Calculated properties

At the r²SCAN level, Rb3RhH6 (space group Fm-3m) shows a static dielectric constant of 7.4.